1. (2 0 -1) La6SnO12 surface [P-1, triclinic], outermost layer O, subsurface 3 O: r²SCAN surface energy 0.62 J/m²
2. MgHgTe2 [I-42d, tetragonal], mercury-on-magnesium antisite defect, in the growth environment that most promotes this defect: r2SCAN+rVV10 with HSE06 band edges formation energy with Fermi level at valence band top (charge +2) 0.13 eV, formation energy with Fermi level at valence band top (charge +1) 0.25 eV, formation energy with Fermi level at valence band top (charge 0) -0.01 eV, formation energy with Fermi level at valence band top (charge -1) 2.37 eV
3. Pd2MnIn [Fm-3m], (111) surface, ending in Mn over Pd and, on the other side, ending in Pd over In: r²SCAN mean surface energy 1.40 J/m², mean tensile surface stress averaged over directions 0.6 N/m
4. (1 1 0) Li2Ca surface [Fd-3m, cubic], outermost layer a half layer of Li, subsurface LiCa: r²SCAN work function 2.92 eV
5. mitrofanovite Pt3Te4, migration of the tellurium vacancy, path: the easiest that leads in all three directions: r2SCAN+rVV10 on a learned potential's paths migration barrier in all three directions 2.77 eV
6. 2H-tungsten(IV) selenide, pair made of a tungsten-site vacancy and a phosphorus-for-selenium substitution: r²SCAN (remark: P_Se–v_W can rearrange into a lower defect) binding energy (positive if they attract) (P_Se(-1) + v_W(0) → P_Se–v_W(-1)) 0.37 eV, binding energy (positive if they attract) (P_Se(-1) + v_W(-1) → P_Se–v_W(-2)) -0.11 eV
7. double perovskite La2ZnPtO6, lithium-for-zinc substitution: r2SCAN with HSE06 band edges (remark: further charges may be stable) zero phonon line (electron capture at charge 0) 2.91 eV, relaxation energy (electron capture at charge 0) 0.60 eV, mean phonon energy (electron capture at charge 0) 65 meV, lower bound on the Huang Rhys factor (electron capture at charge 0) 9.4, classical barrier to nonradiative capture (electron capture at charge 0) 2.20 eV, emission peak if radiative (electron capture at charge 0) 2.31 eV
8. patronite VS4 [C2/c], (010) surface, ending in S over 2 S: r2SCAN+rVV10 surface energy 0.16 J/m²